Simulation summary

When γ-MoC (lattice parameters set to MoN values) is calculated with GGA-PBE, the near-Fermi-level density of states (DOS, window half-width ≈ 0.2 eV) is 0.204 states/eV per atom and the Fermi velocity averaged over the Fermi surface is 5.651 10⁵ m/s. When ε-Fe2N-type W2C is calculated with LDA (VWN), the near-Fermi-level density of states (DOS, window half-width ≈ 0.2 eV) is 0.577 states/eV per atom. When hafnium tantalum niobium nitride (HfTa2NbN4) (P3m1) is calculated with rev-vdW-DF2, the near-Fermi-level density of states (DOS, window half-width ≈ 0.2 eV) is 0.418 states/eV per atom. We ran rSCAN on tantalum titanium nitride (Ta2TiN3) (P-6m2) (at 4 GPa) and found that its near-Fermi-level density of states (DOS, window half-width ≈ 0.2 eV) is 0.391 states/eV per atom. When the Pd-Al-Pb compound Pd4Al3Pb (R3) is calculated with GGA-PBEsol, the near-Fermi-level density of states (DOS, window half-width ≈ 0.2 eV) is 0.208 states/eV per atom. When Rb4Sb3Br3 (Cm) is calculated with SCAN (remark: doubtful), the near-Fermi-level density of states (DOS, window half-width ≈ 0.2 eV) is 0.252 states/eV per atom. When zirconium cobalt silicide (ZrCoSi2) (Pmn21) is calculated with GGA-PBEsol, the near-Fermi-level density of states (DOS, window half-width ≈ 0.2 eV) is 0.443 states/eV per atom. We ran GGA-PBEsol on the Zr-Ta compound ZrTa2 (I4/mmm) (+3% strain along [001], no Poisson relaxation) and found that its near-Fermi-level density of states (DOS, window half-width ≈ 0.2 eV) is 1.271 states/eV per atom, its energy difference ΔE with respect to the unstrained lattice is 11.25 meV per atom and its axial stress under uniaxial loading (tensile positive) is 6.125 GPa. We ran GGA-PBEsol on FeCoPdCu (Pmmm) (+1.5% biaxial strain in the (001) plane) and found that its near-Fermi-level density of states (DOS, window half-width ≈ 0.2 eV) is 0.860 states/eV per atom, its Fermi velocity averaged over the Fermi surface is 2.844 10⁵ m/s, its spin polarization near the Fermi level is -62.98 %, its largest local magnetic moment (spin contribution) is 2.939 μ_B, its energy difference ΔE with respect to the unstrained lattice is 4.375 meV per atom and its mean in-plane stress (negative in compression) is 3.813 GPa. When molybdenum titanium telluride (MoTiTe4) (P4/mmm) (ε_biax = -1.5% in the (001) plane) is calculated with vdW-DF-cx, the near-Fermi-level density of states (DOS, window half-width ≈ 0.2 eV) is 1.190 states/eV per atom, the spin polarization near the Fermi level is -4.85 % and the largest local magnetic moment (spin contribution) is 1.063 μ_B. When potassium antimonide (KSb2) (Fd-3m) is calculated with WC (remark: doubtful), the near-Fermi-level density of states (DOS, window half-width ≈ 0.2 eV) is 0.839 states/eV per atom. When silver indium antimonide (Ag3In4Sb) (Pm) is calculated with r²SCAN, the near-Fermi-level density of states (DOS, window half-width ≈ 0.2 eV) is 0.335 states/eV per atom. We ran GGA-PBEsol on the Ca-La-Sn compound CaLaSn6 (P4/mmm) (ε_biax = +1% in the (110) plane) and found that its near-Fermi-level density of states (DOS, window half-width ≈ 0.2 eV) is 0.480 states/eV per atom, its energy difference ΔE with respect to the unstrained lattice is 1.933 meV per atom and its mean in-plane stress (negative in compression) is 1.114 GPa. When the Co-Ag-Cu compound CoAgCu2 (P4/mmm) (at 5 GPa) is calculated with GGA-PBE, the near-Fermi-level density of states (DOS, window half-width ≈ 0.2 eV) is 0.796 states/eV per atom, the spin polarization near the Fermi level is -67.06 % and the largest local magnetic moment (spin contribution) is 1.600 μ_B. When Co2SiGe (P4/mmm) (ε_[110] = +1%, uniaxial) is calculated with r²SCAN, the near-Fermi-level density of states (DOS, window half-width ≈ 0.2 eV) is 0.217 states/eV per atom, the Fermi velocity averaged over the Fermi surface is 6.945 10⁵ m/s, the spin polarization near the Fermi level is 16.70 % and the largest local magnetic moment (spin contribution) is 0.972 μ_B. We ran PW91 on a 2D form of Ta3Se4S2 and found that its near-Fermi-level density of states (DOS, window half-width ≈ 0.2 eV) is 0.498 states/eV per atom. We ran GGA-PBE on tantalum niobium titanium carbide (TaNb2TiC3) (R3m) and found that its near-Fermi-level density of states (DOS, window half-width ≈ 0.2 eV) is 0.519 states/eV per atom. We ran r²SCAN on Al3B2P3Sb2 (R3m) (at 4 GPa) (remark: doubtful) and found that its near-Fermi-level density of states (DOS, window half-width ≈ 0.2 eV) is 0.105 states/eV per atom. When ZrTiSi2 (Pmc21) (+2% uniaxial strain along [001], other dimensions held) is calculated with r²SCAN, the near-Fermi-level density of states (DOS, window half-width ≈ 0.2 eV) is 0.287 states/eV per atom, the energy difference ΔE with respect to the unstrained lattice is 4.393 meV per atom and the axial stress under uniaxial loading (tensile positive) is 4.388 GPa. When NiRuGeSi (P21/m) (lattice parameters set to CoNiGeSi values) is calculated with GGA-PBE, the near-Fermi-level density of states (DOS, window half-width ≈ 0.2 eV) is 0.411 states/eV per atom. When β-Nb2N (P-31m) (-3.6% biaxial strain in the (0001) plane) is calculated with LDA (remark: doubtful: the k-mesh, or the interpolation on it, may be too coarse), the near-Fermi-level density of states (DOS, window half-width ≈ 0.2 eV) is 0.372 states/eV per atom. We ran LDA on TiYO3 (P3m1) (at 20 GPa) and found that its near-Fermi-level density of states (DOS, window half-width ≈ 0.2 eV) is 0.531 states/eV per atom, its spin polarization near the Fermi level is 51.57 % and its largest local magnetic moment (spin contribution) is 0.461 μ_B. Experimentally, TiYO3 (Pnma) at ambient pressure has an ordered moment of 0.77 μB (powder, for Ti, low temperature, neutron diffraction). When the Fe-Pd-Pt compound FePd2Pt (Pmmm) (+1.6% strain along [010], no Poisson relaxation) is calculated with GGA-PBEsol, the near-Fermi-level density of states (DOS, window half-width ≈ 0.2 eV) is 0.974 states/eV per atom, the Fermi velocity averaged over the Fermi surface is 3.194 10⁵ m/s, the spin polarization near the Fermi level is -32.86 %, the largest local magnetic moment (spin contribution) is 3.127 μ_B, the energy difference ΔE with respect to the unstrained lattice is 3.007 meV per atom and the axial stress under uniaxial loading (tensile positive) is 4.342 GPa. When Zr2Mo3C3Sn2 (P3m1) (on the lattice of Ge2Mo3C3Sn2) is calculated with WC, the near-Fermi-level density of states (DOS, window half-width ≈ 0.2 eV) is 0.666 states/eV per atom.